Simulation summary

| formula | system | theory | remark | result |
|---|---|---|---|---|
| Zn-Hf co-doped wurtzite GaN with 4.17% Zn and 4.17% Hf on the cation sites | stress-free, Ga44Zn2Hf2N48 SQS supercell, one configuration, monodomain | DFT (LDA) | not checked against measurements | 33 component of the piezoelectric stress tensor e 0.91 C/m²; 31 component of the piezoelectric stress tensor e -0.47 C/m²; 15 component of the piezoelectric stress tensor e -0.31 C/m²; clamped-film piezoelectric coefficient e31,f -0.73 C/m² |
| B-substituted wurtzite GaN (8.33% cation-site substitution) | single-domain (0001) epitaxial film, +2% biaxial strain, alloy modeled by one Ga44B4N48 SQS | r2SCAN+rVV10 | not checked against measurements | 33 component of the piezoelectric stress tensor e 0.93 C/m²; 31 component of the piezoelectric stress tensor e -0.19 C/m²; 15 component of the piezoelectric stress tensor e -0.12 C/m²; clamped-film piezoelectric coefficient e31,f -0.42 C/m² |
| wurtzite AlN with B on 8.33% of the cation sites | (0001) film at -1% biaxial strain, one quasi-random Al44B4N48 cell, single domain | DFT (LDA) | not checked against measurements | 33 component of the piezoelectric stress tensor e 1.36 C/m²; 31 component of the piezoelectric stress tensor e -0.69 C/m²; 15 component of the piezoelectric stress tensor e -0.39 C/m²; clamped-film piezoelectric coefficient e31,f -1.08 C/m² |
| polar orthorhombic (Pca21) ZrO2 with La on 3.12% of the cation sites and Nb on 3.12% of the cation sites | stress-free, one quasi-random Zr30LaNbO64 cell, single domain, axis 1 the long one and 3 along the polarization as counted from fluorite | DFT (r2SCAN) | not checked against measurements | 33 component of the piezoelectric stress tensor e -1.65 C/m²; 31 component of the piezoelectric stress tensor e -2.34 C/m²; 32 component of the piezoelectric stress tensor e -1.96 C/m²; 15 component of the piezoelectric stress tensor e -0.34 C/m²; 24 component of the piezoelectric stress tensor e 0.79 C/m² |
| polar orthorhombic (Pca21) Hf0.5Zr0.5O2 with Al on 12.5% of the cation sites and Nb on 12.5% of the cation sites | stress-free, one quasi-random Hf12Zr12Al4Nb4O64 cell, single domain, axis 1 the long one and 3 along the polarization as counted from fluorite | DFT (r2SCAN) | not checked against measurements; functionals disagree widely | 33 component of the piezoelectric stress tensor e -4.41 C/m² |
| Pca2₁ ZrO2 with 6.25% La on cation sites, compensated by vacancies on 1.56% of O sites | biaxially strained (-3%) (001) film, one Zr30La2O63 special quasi-random supercell, monodomain state, direction 1 the long axis and direction 3 the polar axis, with P measured from fluorite | DFT (r2SCAN) | not checked against measurements; functionals disagree widely | 33 component of the piezoelectric stress tensor e -0.23 C/m² |
| Li-Si co-doped wurtzite GaN with 8.33% Li and 16.7% Si on the cation sites | stress-free, Ga36Si8Li4N48 SQS supercell, one configuration, monodomain | DFT (LDA) | not checked against measurements | 33 component of the piezoelectric stress tensor e 0.85 C/m²; 31 component of the piezoelectric stress tensor e -0.41 C/m²; 15 component of the piezoelectric stress tensor e -0.31 C/m²; clamped-film piezoelectric coefficient e31,f -0.61 C/m² |
| Gd-substituted wurtzite GaN (33.3% cation-site substitution) | single-domain (0001) epitaxial film, -1% biaxial strain, alloy modeled by one Ga32Gd16N48 SQS | r2SCAN+rVV10 | not checked against measurements | 33 component of the piezoelectric stress tensor e 1.32 C/m²; 31 component of the piezoelectric stress tensor e -0.73 C/m²; 15 component of the piezoelectric stress tensor e -0.48 C/m²; clamped-film piezoelectric coefficient e31,f -1.40 C/m² |
| wurtzite AlN with Lu on 25% of the cation sites | stress-free, one quasi-random Al36Lu12N48 cell, single domain | DFT-PBEsol | not checked against measurements | 33 component of the piezoelectric stress tensor e 2.09 C/m²; 31 component of the piezoelectric stress tensor e -0.73 C/m²; 15 component of the piezoelectric stress tensor e -0.32 C/m²; clamped-film piezoelectric coefficient e31,f -1.81 C/m² |
| Mg,O-codoped wurtzite Al0.75Sc0.25N with 4.17% of the cation sites occupied by Mg and 4.17% of the anion sites by O | stress-free, Al34Sc12Mg2N46O2 SQS supercell, one configuration, monodomain | DFT (LDA) | not checked against measurements | 33 component of the piezoelectric stress tensor e 2.59 C/m²; 31 component of the piezoelectric stress tensor e -0.82 C/m²; 15 component of the piezoelectric stress tensor e -0.31 C/m²; clamped-film piezoelectric coefficient e31,f -2.44 C/m² |
| polar orthorhombic (Pca21) ZrO2 with Gd on 12.5% of the cation sites and Nb on 12.5% of the cation sites | stress-free, one quasi-random Zr24Gd4Nb4O64 cell, single domain, axis 1 the long one and 3 along the polarization as counted from fluorite | r2SCAN+rVV10 | not checked against measurements | 33 component of the piezoelectric stress tensor e -2.44 C/m²; 31 component of the piezoelectric stress tensor e -2.60 C/m²; 32 component of the piezoelectric stress tensor e -2.43 C/m²; 15 component of the piezoelectric stress tensor e -0.35 C/m²; 24 component of the piezoelectric stress tensor e 0.87 C/m² |
| Zn-Si co-doped wurtzite Al0.67Sc0.33N with 4.17% Zn and 4.17% Si on the cation sites | stress-free, Al28Sc16Si2Zn2N48 SQS supercell, one configuration, monodomain | hybrid DFT (HSE06) | not checked against measurements | 33 component of the piezoelectric stress tensor e 2.47 C/m²; 31 component of the piezoelectric stress tensor e -0.70 C/m²; 15 component of the piezoelectric stress tensor e -0.25 C/m²; clamped-film piezoelectric coefficient e31,f -2.27 C/m² |